First-principles data

PBEsol + transition-state theory with r²SCAN vibrations predicts that a Si self-interstitial (Si_i) in LaSi2 (lanthanum disilicide) in I41/amd (remark: the same calculation in r2SCAN missed its lab check on diffusion in compounds; a lower path may exist) has a base-10 logarithm of the point-defect diffusivity (cm²/s) at 300 °C for migration within the basal plane of -6.7.
r²SCAN with HSE06 band edges + a polaron self-interaction correction predicts that a Cu-for-Zn substitution (Cu_Zn) in sphalerite (zinc sulfide) (in the growth that favours it most, with chemical potentials relative to the elements of -0.57 eV for Cu and -1.97 eV for Zn) (remark: not checked against measurements) has a formation energy E_f of the defect with charge 0 for a Fermi level at the top of the valence band of 0.27 eV.
optB88-vdW//rev-vdW-DF2 predicts that CH3OH* dissociation into CH3O* + H* on the Ru(10-15) surface at an acac coverage of 1.8 nm⁻² (1.69 nm² cell, acac: acetylacetonate) (remark: the same calculation in rev-vdW-DF2 missed its lab check on clean surfaces' barriers; the barrier may be too high, as the path starts above the reactants' lowest state; the clean surface's cell may differ in width) has a ΔETS relative to the clean surface (gas-phase reference for both) of 0.31 eV.
HSE06 on r²SCAN geometries gives an O atom (bonded to 2 In and 2 Zn; 3.96 Å from the defect) at interstitial H (charge -1; as H on metal; nearest metals Zn at 1.6 Å, In at 1.9 Å, Ga at 2.5 Å, Ga at 3.0 Å and Ga at 3.4 Å) in amorphous In-Ga-Zn oxide (In:Ga:Zn = 1:1:2) (remark: such values missed their lab check; a learned potential made the glass; usually not the lowest form at this charge; includes a lasting rearrangement of the glass) a ¹⁷O quadrupole coupling C_Q (eQV_zz/h) of -2.26 MHz.
LAK ΔSCF on r²SCAN geometries gives a Ga atom (neighbours O at 1.85, 1.87, 1.93 and 2.02 Å; H at 1.72 Å; nearest metal Ga at 2.89 Å; 1.72 Å from the defect) at interstitial H (charge -1; as H on metal; nearest metals Ga at 1.7 Å, In at 1.9 Å, Ga at 3.0 Å, Ga at 3.3 Å and In at 3.3 Å) in a-In-Ga-O (cation ratio In:Ga = 1:2) (remark: not checked against measurements; a learned potential made the glass; usually not the lowest form at this charge; without the cell's charged background, about 0.2 eV higher per unit of positive charge) a ΔEB(Ga 2p) with respect to the pristine-film Ga average of -0.06 eV.
HSE06 predicts that Ba on Hf's site next to F on O's site in monoclinic HfO2 in P21/c (charge 0, spin 1/2, on the O site with 3 Hf at a mean 2.08 Å, about C1 symmetry, nucleus: Hf with 8 O at 2.04 to 2.88 Å, 2.16 Å from the atom with the most spin) (remark: this charge is never the stable one; the isotropic part lacks core polarization) has a ¹⁷⁷Hf principal hyperfine coupling constant (smallest in magnitude) of -9.14 MHz, a ¹⁷⁷Hf principal hyperfine coupling constant (middle by magnitude) of -9.52 MHz and a principal component of A(¹⁷⁷Hf) with the largest absolute value of -10.9 MHz.
r²SCAN on r²SCAN+rVV10 geometries predicts that a surface C atom (bonded to 3 C, and to Hf of the adsorbate; 0.2 Å above the adsorbate-free surface's top heavy atom) beside intact adsorbed HfCl4 on bare (100) face of diamond, reconstructed 2×1 with symmetric dimers (coverage 0.99 per nm²) (remark: a lower magnetic state wasn't used) has a ground-state Bader charge of C of -0.36 e and a Bader charge of C with the core hole (hole charge included) of -1.01 e.
PBEsol gives W at the Σ9 symmetric tilt GB in fcc Ir with boundary plane (221) and tilt axis [1-10] (1.13 solute atoms per nm²) (remark: the same calculation in r2SCAN missed its lab check) a solute segregation energy from its most stable site in bulk Ir to the most favourable segregation site (negative for exothermic segregation) of -0.20 eV.